Crystal & Space group & Theory & m$_{h}$* (harmonic average over directions) [m0] \\
\hline
trigonal WMo$_{3}$Se$_{5}$Te$_{3}$ & #156 & rev-vdW-DF2 & 1.367 \\
orthorhombic Mg$_{2}$Hg$_{3}$Te$_{5}$ & #44 & PW91 & 0.121 \\